DFT results

formula & symmetry & method & formation energy per atom [eV per atom] \\
\hline
monoclinic AcPr2K3Se6 & C2/m & r²SCAN+rVV10 & -2.05 \\
orthorhombic MgSr2S3 & Pnma & DFT (r2SCAN) & -2.14 \\
tetragonal Ga2CuCoLa & P4/nmm & DFT (r2SCAN) & -0.37 \\
monoclinic CrCuBaS3 & P21/m & DFT (r2SCAN) & -1.32 \\
monoclinic C2H8CaO6P2 & C2/c & r²SCAN+rVV10 & -1.42 \\
rhombohedral La2H4Po & R-3m & DFT (r2SCAN) & -0.94 \\
tetragonal In4PtMg & I4/mcm & DFT (r2SCAN) & -0.37 \\
rhombohedral Y3CeK4Te8 & R-3m & r²SCAN+rVV10 & -1.66 \\
trigonal NaCsSeF6 & P312 & DFT (r2SCAN) & -2.34 \\
Zr6CoNi & Amm2 & DFT (r2SCAN) & -0.18 \\
hexagonal Al3TiHf2 & P63/mmc & DFT (r2SCAN) & -0.42 \\
tetragonal Cu5PtNi2 & I4/mmm & DFT (r2SCAN) & -0.03 \\